Computed values

ZB GaAs, substitutional Pt on the Ga site, charge 0, spin 3/2, about Td symmetry by DD-PBE0 on HSE06 geometries (remark: the ground state is unsure) => total net spin on arsenic atoms 1.60 electrons, total net spin on gallium atoms 0.50 electrons, total net spin on platinum atoms 0.90 electrons